DFT results

Crystal, System, Functional, Remark, Zero-point energy correction to the activation energy [eV], "Zero-point energy correction to ΔE, products separated [eV]"
amorphous SiO2 with 4.1 OH per nm², "reaction O-H* + O-GeBr3* → (O)2GeBr2* + HBr (later ligand exchange; following O-H* + GeBr4 → O-GeBr3* + HBr; the grafted Ge is bonded to one O of the surface), 1.45 nm² cell", r²SCAN+rVV10, one patch of a glass that a learned potential made, -0.14, -0.14